Simulation summary

## tetragonal AlPt3 (space group P4/mbm, tetragonal), Rh at the Al position, 1 in 8
OFR2 results
density of states within about 0.4 eV of the Fermi level: 0.809 states/eV per atom

## Ta2VFe3 (space group P63/mmc), (10-10) surface, 12.6 Å film
r2SCAN results
remark: doubtful
magnetic moment: 0.8 μB per atom

## AlCuTi4 (space group P4/mmm, tetragonal), neutral antisite Cu on the Ti sublattice (next to 4 Al and 8 Ti), 24-atom cell, from the pure elements
r2SCAN results
formation energy: 0.5 eV

## ordered InP0.5As0.25Sb0.25 (space group Cm, monoclinic), Si at the As position (site 2 of 2), 1 in 4
SG4 results
remark: doubtful
substitution energy: 1.3 eV